When MoNb2S6 in C2/m, No. 12 is calculated with r2SCAN+rVV10, the reflectance at a wavelength of 450 nm is 32 %, the reflectance at a wavelength of 550 nm is 43 %, the reflectance at a wavelength of 633 nm is 41 % and the reflectance at a wavelength of 650 nm is 41 %.
When V2CrO6 in Pc, No. 7 is calculated with hybrid DFT (HSE06), the theoretical band-gap energy is 2.0 eV.
We ran DFT (r2SCAN) on Sc4AuSiC2 in P-6m2 and found that its per-atom electron population of the occupied Sc(3d) states is 1.8, its per-atom electron population of the occupied Au(5d) states is 9.7, its occupied Au 5d band center relative to the Fermi level is -5.20 eV, its per-atom electron population of the occupied Si(3p) states is 3.0, its occupied Si 3p band center relative to the Fermi level is -2.07 eV and its per-atom electron population of the occupied C(2p) states is 3.5.
When Ni5Si in Amm2, No. 38 is calculated with DFT (r2SCAN), the per-atom electron population of the occupied Ni(3d) states is 8.9, the occupied Ni 3d band center relative to the Fermi level is -2.22 eV, the per-atom electron population of the occupied Si(3p) states is 3.1 and the occupied Si 3p band center relative to the Fermi level is -5.43 eV.
We ran r2SCAN+U on SrFeIrO5 in P-1 and found that its C11 is 168 GPa, its C12 is 80.3 GPa, its C13 is 70.1 GPa, its C22 is 186 GPa, its C23 is 74.8 GPa and its C33 is 193 GPa.
When Sn2Al3RuY3 in P-62m, No. 189 is calculated with DFT (r2SCAN), the V_zz at the Al nucleus is -3.58 ×10²¹ V/m², the Al quadrupolar asymmetry parameter η_Q is 0.13, the magnitude of e²qQ/h at the Al site is 12.7 MHz, the highest-frequency Al NQR line is 3.79 MHz, the V_zz at the Sn nucleus is -12.5 ×10²¹ V/m² and the Sn quadrupolar asymmetry parameter η_Q is 0.00.
When InLa5Ge2 in I4/mcm, No. 140 is calculated with DFT (r2SCAN), the average volume per atom is 32 Å³/atom.
When NpS2O8 in C2/m, No. 12 is calculated with r2SCAN+U, the average atomic basin volume of neptunium from Bader analysis is 16.7 Å^3, the average atomic basin volume of sulfur from Bader analysis is 3.3 Å^3 and the average atomic basin volume of oxygen from Bader analysis is 13.3 Å^3.